First-principles data

Compound	Symmetry	System	Method	Remark	Result
TaVO5	Pnma	Ge substituting for O (site 3 of 4), 1 in 20	BEEF-vdW	-	net spin magnetization integrated over the cell 2.001 Bohr magnetons
bromide of Millon's base (BrHg₂N)	-	S substitutional on Br (S_{Br}) (11-fold site), sublattice concentration 1/8	optPBE-vdW	-	net spin magnetization integrated over the cell 1 Bohr magnetons; largest local magnetic moment (spin contribution) 0.496 Bohr magnetons
CsHNaP	P3m1	Ca substitutional on Na (Ca_{Na}), sublattice concentration 1/9	r²SCAN+D3(BJ)	-	net spin magnetization integrated over the cell 1 Bohr magnetons
Cl₂F₂RbSc	P4/mmm	neutral Rb vacancy (V_{Rb}), cell size N_atoms = 24	LDA	-	net spin magnetization integrated over the cell 0.925 Bohr magnetons; largest local magnetic moment (spin contribution) 0.084 Bohr magnetons
rhombohedral LaGaO3	R-3c	Ti substituting for Ga, 25% Ti	r²SCAN	-	net spin magnetization integrated over the cell 1 Bohr magnetons; largest local magnetic moment (spin contribution) 0.673 Bohr magnetons
CoO₈Sr₄Ti	Cmmm	N substitutional on O (N_{O}) (next to 1 Co), sublattice concentration 1/16	SOGGA	-	net spin magnetization integrated over the cell 3.001 Bohr magnetons; largest local magnetic moment (spin contribution) 0.790 Bohr magnetons
ordered AlP₀.₅As₀.₅	P3m1	neutral As self-interstitial (Asᵢ), cell size N_atoms = 64	TASK	doubtful	net spin magnetization integrated over the cell 0.123 Bohr magnetons; largest local magnetic moment (spin contribution) 0.020 Bohr magnetons
GeS₂	Fdd2	vanadium substitutional on Ge (site 1 of 2), sublattice concentration 1/12	vdW-DF-C09	-	net spin magnetization integrated over the cell 1 Bohr magnetons; largest local magnetic moment (spin contribution) 0.882 Bohr magnetons
ordered InTe₀.₃₇₅Se₀.₅S₀.₁₂₅	P3m1	neutral In vacancy (V_{In}) (site 4 of 8), cell size N_atoms = 48	r²SCAN+D3(BJ)-ATM	doubtful	net spin magnetization integrated over the cell 0.399 Bohr magnetons; largest local magnetic moment (spin contribution) 0.044 Bohr magnetons
K₃SeTaTe₃	R3m	Sb substitutional on Te (Sb_{Te}), sublattice concentration 1/12	r²SCAN	-	net spin magnetization integrated over the cell 1 Bohr magnetons; largest local magnetic moment (spin contribution) 0.314 Bohr magnetons
FeKO₆Ti₂	C2/c	N substitutional on O (N_{O}) (site 3 of 3), sublattice concentration 1/24	GGA-PBEsol	not the ground state	net spin magnetization integrated over the cell 19 Bohr magnetons; largest local magnetic moment (spin contribution) 3.579 Bohr magnetons
AuKRbSb	Ama2	neutral K vacancy (V_{K}), cell size N_atoms = 32	r²SCAN+D3(BJ)	-	net spin magnetization integrated over the cell 0.998 Bohr magnetons; largest local magnetic moment (spin contribution) 0.080 Bohr magnetons
InGa5Al2N8	P-4m2	Si substituting for N (next to 1 Al and 3 Ga), 1 in 16	LDA	-	net spin magnetization integrated over the cell 0.924 Bohr magnetons; largest local magnetic moment (spin contribution) 0.396 Bohr magnetons
TlSnCl3	R-3	In substituting for Sn, 1 in 6	r²SCAN+rVV10	-	net spin magnetization integrated over the cell 1 Bohr magnetons; largest local magnetic moment (spin contribution) 0.404 Bohr magnetons
β-O₂Se	Pmc2₁	vanadium substitutional on Se (site 2 of 2), sublattice concentration 1/8	rVV10	-	net spin magnetization integrated over the cell 1 Bohr magnetons; largest local magnetic moment (spin contribution) 0.728 Bohr magnetons
InSe₃Y	P3m1	Sb substitutional on Se (Sb_{Se}) (next to 1 In), sublattice concentration 1/27	N12	-	net spin magnetization integrated over the cell 0.997 Bohr magnetons; largest local magnetic moment (spin contribution) 0.218 Bohr magnetons